{"formula": "hydrogen interstitial close to the amorphous Al2O3/amorphous InGa3Zn2O8 interface", "case": "1.9 Å into the amorphous Al2O3 from interface 1, bonded to 1 O at charge +1, bonded to 1 Ga at charge -1", "xc": "r2SCAN", "remark": "one site in one model; one charge is only metastable; the H stays a proton, with its electrons on the stack's own atoms; its depth differs with its charge; the same calculation in HSE06 missed its lab check", "transition level above valence band of amorphous InGa3Zn2O8 (0/-1) [eV]": 2.26}
{"formula": "W-on-Ga substitutional defect near the amorphous HfO2/amorphous InGa3Zn2O8 heterointerface", "case": "1.5 Å into the amorphous InGa3Zn2O8 from interface 1", "xc": "HSE06", "remark": "one site in one model; one charge is only metastable; includes a wider rearrangement of the stack; this method missed its lab check", "transition level above valence band of amorphous InGa3Zn2O8 (+2/+1) [eV]": 4.20, "transition level above valence band of amorphous InGa3Zn2O8 (+2/0) [eV]": 4.00}